DFT-r2SCAN predicts that an O interstitial in hexagonal Hf5Sn4 (space group P63/mcm) has a binding energy for single-O insertion of 3.07 eV, a V(host + one O atom) − V(host) of 13.2 Å³ and a net cell magnetic moment change ΔM for one added O atom of 0.00 Bohr magnetons.

DFT-r2SCAN gives a native O interstitial in β-monocalcium silicate (space group P-1) a binding energy for single-O insertion of -1.17 eV, a V(host + one O atom) − V(host) of 1.9 Å³ and a net cell magnetic moment change ΔM for one added O atom of 0.00 Bohr magnetons.

DFT-r2SCAN predicts that an O interstitial in orthorhombic ordered TiGe0.5Si1.5 (space group Pmmn) has a binding energy for single-O insertion of 1.05 eV, a V(host + one O atom) − V(host) of 12.9 Å³ and a net cell magnetic moment change ΔM for one added O atom of 0.00 Bohr magnetons.

DFT-r2SCAN gives an O interstitial in cubic FeTiTe (space group F-43m) a binding energy for single-O insertion of 0.62 eV, a V(host + one O atom) − V(host) of 9.8 Å³ and a net cell magnetic moment change ΔM for one added O atom of 0.00 Bohr magnetons.

DFT-r2SCAN predicts that interstitial O in Zr6SiSb2 (space group P-6) has a binding energy for single-O insertion of 4.33 eV, a V(host + one O atom) − V(host) of 7.1 Å³ and a net cell magnetic moment change ΔM for one added O atom of 0.00 Bohr magnetons.

DFT-r2SCAN gives an O interstitial in monoclinic Ti3W (space group P21/m) a binding energy for single-O insertion of 6.27 eV, a V(host + one O atom) − V(host) of 3.8 Å³ and a net cell magnetic moment change ΔM for one added O atom of 0.40 Bohr magnetons.

DFT-r2SCAN gives an O interstitial in tetragonal Ta5Ge2Si (space group I4/mcm) a binding energy for single-O insertion of 2.46 eV, a V(host + one O atom) − V(host) of 9.7 Å³ and a net cell magnetic moment change ΔM for one added O atom of 0.00 Bohr magnetons.

DFT-r2SCAN gives interstitial O in Zr5Ge4 (space group P41212) a binding energy for single-O insertion of 3.59 eV, a V(host + one O atom) − V(host) of 8.1 Å³ and a net cell magnetic moment change ΔM for one added O atom of 0.00 Bohr magnetons.

DFT-r2SCAN gives an O interstitial in hexagonal Zr6Si2B (space group P-62m) a binding energy for single-O insertion of 4.40 eV, a V(host + one O atom) − V(host) of 8.3 Å³ and a net cell magnetic moment change ΔM for one added O atom of 0.00 Bohr magnetons.

r2SCAN+U predicts that interstitial O in BaSr5Fe2Ga2O12 (space group Amm2) has a binding energy for single-O insertion of 0.90 eV, a V(host + one O atom) − V(host) of -0.2 Å³, a net cell magnetic moment change ΔM for one added O atom of 2 Bohr magnetons and an abs(ΔV) for one added O atom of 0.2 Å³.

DFT-r2SCAN gives an O interstitial in tetragonal Nb5MoSb2 (space group P42/nnm) a binding energy for single-O insertion of 1.90 eV and a V(host + one O atom) − V(host) of 11.4 Å³.

r2SCAN+U gives a native O interstitial in orthorhombic Ba4CaLaFe6O16 (space group Pmmm) a binding energy for single-O insertion of 0.00 eV, a V(host + one O atom) − V(host) of 2.0 Å³, a net cell magnetic moment change ΔM for one added O atom of 0.00 Bohr magnetons and an abs(ΔV) for one added O atom of 2.0 Å³.

revTPSS gives an O interstitial in cubic Nb5Re3 (space group Im-3m) (remark: in a cell of 16 atoms) a binding energy for single-O insertion of 1.37 eV and a V(host + one O atom) − V(host) of 9.0 Å³.

r2SCAN+U gives a native O interstitial in hexagonal yttrium manganate (space group P63cm) a binding energy for single-O insertion of 0.36 eV, a V(host + one O atom) − V(host) of 0.5 Å³ and a net cell magnetic moment change ΔM for one added O atom of 0.00 Bohr magnetons.

DFT-r2SCAN gives interstitial O in SrLa2Cu2O6 (space group I4/mmm) a binding energy for single-O insertion of 0.90 eV, a V(host + one O atom) − V(host) of 6.5 Å³, a net cell magnetic moment change ΔM for one added O atom of 0.00 Bohr magnetons and an abs(ΔV) for one added O atom of 6.5 Å³.

DFT-r2SCAN gives interstitial O in Ba2NdCu3O6 (space group P4/mmm) (remark: 4f moments left out) a binding energy for single-O insertion of 1.16 eV, a V(host + one O atom) − V(host) of 0.3 Å³, a net cell magnetic moment change ΔM for one added O atom of 0.00 Bohr magnetons and an abs(ΔV) for one added O atom of 0.3 Å³.